At the GIPAW in r2SCAN-L, on the structure from r2SCAN level, RbSbO$_3$ (#148) (element: O) shows a mean δ$_{iso}$(¹⁷O) of 228 ppm and a largest ¹⁷O shielding span Ω of 262 ppm.